Computed values

[r²SCAN] amorphous Ga-Zn-O with Ga:Zn = 1:1, Ga atom (neighbours O at 1.81, 1.83, 1.86 and 1.88 Å; nearest metal Ga at 3.00 Å; 4.43 Å from the defect) at an O vacancy (charge +1; the missing O was bonded to 3 Ga; nearest metals Ga at 1.9 Å, Ga at 2.3 Å, Zn at 2.8 Å, Ga at 3.0 Å and Zn at 3.4 Å) (remark: a learned potential made the glass; this form is never the stable one in HSE06): s-projected atomic spin population (PAW sphere) = 0.005 electrons, p-orbital spin population in the atom's PAW sphere = 0.004 electrons, d-projected spin population within the atomic PAW sphere = 0.001 electrons
[RPBE//r2SCAN+rVV10] clean Si(001)-(2×1) apart from the reaction site, reaction SiH2* → Si* + H2(g) (elimination from an adsorbed fragment; the group's H leaves with one of its own H atoms) bridging the two atoms of one dimer (Si and Si), surface cell area 2.36 nm² (remark: not checked against measurements): reaction energy including product desorption = 1.33 eV, reaction energy ΔE before by-product desorption, products adsorbed = 1.35 eV, desorption energy of the volatile product = -0.01 eV